| Crystal | Symmetry | Method | Shear modulus [GPa] | Young's modulus [GPa] |
|---|---|---|---|---|
| Mo2NbNaS6 | No. 147 | r²SCAN+rVV10 | 37 | 93 |
| TaGaF6 | No. 148 | r²SCAN | 8 | 22 |
| Mn2ZnCaN4 | No. 160 | r²SCAN | 106 | 269 |
| CuPd(HCO3)(NO3)3 | P-1 | r²SCAN+U+rVV10 | 10 | 26 |
| Sc2NCl | P63/mmc | r²SCAN | 76 | 182 |
| Ni2TiUH6 | No. 38 | r²SCAN | 55 | 146 |
| ordered TiGe0.5Si0.5 | No. 11 | r²SCAN | 91 | 227 |
| Sc31As10S30 | P-1 | r²SCAN+rVV10 | 48 | 117 |
| IrSnTe | No. 14 | r²SCAN+rVV10 | 75 | 188 |
| wurtz-stannite copper zinc silicon sulfide | - | r²SCAN | 38 | 101 |
| V2TiO4 | No. 65 | r²SCAN | 83 | 206 |
| Ta6Ba7O21 | No. 166 | r²SCAN+rVV10 | 79 | 202 |